Computed values

[DFT (LDA)] AlIn2GaN4 (Cm): calculated energy band gap = 1.1 eV
[DFT (PBE)] Li₃Mo₂AlO₆(100) (C2/m), 4.5 Å film (remark: doubtful: it includes the strain energy of another functional's geometry): surface energy = 2.3 J m⁻²
[DFT (PBEsol)] L10 NiFe(110) (P4/mmm), 14.0 Å film: average nearest-neighbor distance ⟨dNN⟩ = 2.451 Å, film thickness (nucleus to nucleus) = 12.20 Å, minimum distance between any two atoms = 2.425 Å
[DFT (PBEsol)] MgCdZn2Se4 (Pm), Ga substituting for Zn (site 2 of 2), 12.5% Ga: calculated maximum gap around the Fermi energy = 0.811 eV, calculated highest occupied to lowest unoccupied eigenvalue gap = 0.000 eV
[DFT (PBEsol)] orthorhombic CuSe₂(100), 7.5 Å film: electronic density of states near the Fermi level (within about 0.2 eV) = 0.598 states/eV per atom
[DFT (PBEsol)] InGa2P3 (Cm): formation energy from the elements = -0.3 eV/atom
[PBE+D3(BJ)] β-GaN(110), 9.7 Å film (remark: doubtful: it includes the strain energy of another functional's geometry): surface energy = 2.1 J m⁻²
[PBE+D3(BJ)] Hf2SnS6 (P-3m1), neutral S vacancy (site 1 of 3), 36-atom cell (remark: doubtful: the moment doesn't fit the electron count, so bands are partly filled on this k-mesh): total spin magnetic moment of the cell = 1.203 μB, maximum atom-resolved spin moment = 0.127 μB
[revPBE] MnP-type PdSi(010), 5.2 Å film: electronic density of states near the Fermi level (within about 0.2 eV) = 0.406 states/eV per atom
[PBE+D3] Ge₃Si₂C(100) (Imm2), 5.4 Å film: WF = 4.9 eV
[DFT (r2SCAN)] Cd₃Hg₂SeTe₄(100) (I4̄m2), 9.3 Å film: ionization potential = 5.4 eV
[DFT (PBE)] B20 RuSi(001), 4.7 Å film: surface energy = 2.0 J m⁻²